DFT results

Compound; Symmetry; System; Method; Remark; Result
Ti8CdCu3; #12; +2.4% uniaxial strain along [001], other dimensions held; DFT (PBEsol); -; "density of states N(E) averaged over approximately EF ± 0.4 eV 0.936 states/eV per atom; E_strain 4.790 meV/atom; stress along the uniaxial loading direction (positive for tension) 4.158 GPa"
Ti3ZrBi2P2; P-6m2; P3m1 order with 23% unlike pairs; r2SCAN-L; doubtful: a label or description may not fit the structure that was computed; density of states N(E) averaged over approximately EF ± 0.4 eV 0.529 states/eV per atom
TiSiGe; #13; -3% biaxial strain in the (010) plane; r2SCAN meta-GGA; -; "density of states N(E) averaged over approximately EF ± 0.4 eV 0.349 states/eV per atom; E_strain 27.83 meV/atom; average in-plane stress (tensile positive) -10.47 GPa"
Sc2Co3Al; #194; -; DFT (PBEsol); -; "density of states N(E) averaged over approximately EF ± 0.4 eV 1.183 states/eV per atom; shear modulus (VRH average) 57.69 GPa; modulus of elasticity (Hill average) 153.4 GPa; elastic modulus C11 262.2 GPa; elastic modulus C12 90.86 GPa; elastic modulus C13 99.68 GPa"
VZrPt2S8; #156; at 1.5 GPa; r2SCAN+D3(BJ); -; "density of states N(E) averaged over approximately EF ± 0.4 eV 0.270 states/eV per atom; degree of spin polarisation around EF 67.22 %; largest on-site spin moment 1.405 μ_B"
V6MnCo; #65; at 5 GPa; HSE06 hybrid DFT; -; density of states N(E) averaged over approximately EF ± 0.4 eV 0.619 states/eV per atom
CuClI; #2; P-1 order with 54% unlike pairs; DFT-LDA; -; density of states N(E) averaged over approximately EF ± 0.4 eV 0.556 states/eV per atom
Ru2NiAgAl2; #99; at 5 GPa; SCAN; -; density of states N(E) averaged over approximately EF ± 0.4 eV 0.762 states/eV per atom
HfCuPb; Pnma; +2% biaxial strain in the (100) plane; WC; -; density of states N(E) averaged over approximately EF ± 0.4 eV 0.532 states/eV per atom
Fe2S3N; #6; -; DFT (PBEsol); -; "density of states N(E) averaged over approximately EF ± 0.4 eV 0.518 states/eV per atom; degree of spin polarisation around EF -28.45 %; largest on-site spin moment 0.750 μ_B"
Mo6MnFeAl4C4; #8; +1.6% uniaxial strain along [010]; DFT (PBEsol); -; "density of states N(E) averaged over approximately EF ± 0.4 eV 0.547 states/eV per atom; degree of spin polarisation around EF -18.81 %; largest on-site spin moment 1.567 μ_B; E_strain 2.630 meV/atom; stress along the uniaxial loading direction (positive for tension) 4.192 GPa"
SrNiPdGeSi; #28; -; r2SCAN meta-GGA; -; density of states N(E) averaged over approximately EF ± 0.4 eV 0.498 states/eV per atom